r2SCAN+rVV10 predicts that CrSbS3 (chromium antimony trisulfide) (No. 62) has a valence-band effective DOS at 300 K of 1.1e+19 per cm³, a spacing between the uppermost valence band and the next one of like spin of 0.10 eV and a depth of the opposite-spin valence-band top below the VBM of 0.42 eV.
r2SCAN meta-GGA gives CeRu4Sb12 (Im-3) a Ru–Sb nearest-neighbor distance of 2.63 Å and a Ce–Sb nearest-neighbor distance of 3.50 Å.
r2SCAN+rVV10 predicts that BaMo6Te3S3 (No. 174) has a stiffness coefficient c11 of 59.0 GPa, a stiffness coefficient c12 of 22.7 GPa, a stiffness coefficient c13 of 20.7 GPa, a stiffness coefficient c33 of 242 GPa and a stiffness coefficient c44 of 27.0 GPa.
r2SCAN+U gives Na3NiSn3O8 (No. 166) a DOS at the Fermi level (SOC included) of 0.08 per eV per atom.
r2SCAN meta-GGA predicts that Sr2PdAuP2 (P-6m2) has a CIELAB lightness L* of 68, a CIE 1976 a* coordinate of -8, a b* value of -2 and a C* (CIELAB color) of 8.
r2SCAN+U gives NiCrTeO6 (No. 163) a Te 5p electron count per atom (filled states) of 1.2, a band center ε_5p − EF of occupied Te states of -6.09 eV, an O 2p electron count per atom (filled states) of 5.0 and a band center ε_2p − EF of occupied O states of -3.32 eV.
r2SCAN+U+rVV10 gives Cs2CuHgCl6 (No. 139) a net spin moment of 0.00 μB/atom.
r2SCAN+U gives Y3MnO6 (No. 36) a bulk elastic modulus of 149 GPa.
r2SCAN meta-GGA predicts that NaCu2(SO4)2(OH)·H2O (Cm) has a hull distance of 0.0 meV atom⁻¹, a crystal binding energy relative to isolated atoms of 4.12 eV atom⁻¹ and a density of 3.50 g/cm³. As measured, NaCu2(SO4)2OH(H2O) (natrochalcite, C2/m) has a density of 3.54 g/cm³ (X-ray cell).
r2SCAN meta-GGA predicts that Cr2RhIr (I4/mmm) has a largest on-site spin moment (sphere-integrated) of 2.78 μ_B.
r2SCAN meta-GGA gives MnFeCoGe (F-43m) a cell volume per atom of 11.4 Å³/atom.
r2SCAN meta-GGA predicts that Li3Cr2PuS6 (No. 12) has a m*_DOS (electrons) of 2.6 m₀, an effective DOS Nc (T = 300 K) of 1.1e+20 per cm³, a CB1–CB2 separation within the CBM spin channel of 0.00 eV, a separation between the spin-up and spin-down conduction band minima of 0.39 eV, an effective mass of a hole (m*h) of 2.5 m₀ and a hole density-of-states effective mass of 1.8 m₀.